Crystal & Space group & Case & Method & Remark & Ballistic electrical conductance per unit transverse length [G₀/nm] & Conductance per unit cross-section in the ballistic limit [×10¹⁵ S/m²] & per-area ballistic conductance ratio (G/A)/(G/A)_bulk & Electrical conductivity normalized to the bulk value for the same constant relaxation time \\
\hline
NbP & I41md & free-standing 0.66 nm thick (112) film, 6 atomic layers, unlike faces with the top one Nb-terminated, with 3.4 H atoms/nm² adsorbed in an ordered layer on the top face, 300 K, current along [1-10] & r2SCAN meta-GGA & not checked against measurements; very sensitive to the Fermi level & 2.31 & 0.273 & 4.13 & 1.71 \\